First-principles data

reaction Al(acac)(CH3)2* → Al(CH3)2* + acac* on Ru(10-15), acac: acetylacetonate by rev-vdW-DF2 (remark: this method missed its lab check; only an estimate, as no saddle converged; further bonds break past the saddle) -> activation barrier from the adsorbed reactant 0.21 eV, energy of the transition state relative to the gas-phase reactant -2.68 eV
surface reaction MoCl₂_ads → MoCl_ads + Cl_ads on Mo(110) with 5.3 × 10¹⁴ cm⁻² of preadsorbed C, simulation cell of 1.12 nm² in the surface plane by r²SCAN+rVV10//rev-vdW-DF2 (remark: the same calculation in rev-vdW-DF2 missed its lab check on clean surfaces' barriers; the surface itself rearranges; the layer has a lower arrangement that the search missed; the layer rearranges into a higher form than its reference, and a lower one may exist) -> activation barrier from the adsorbed reactant 0.03 eV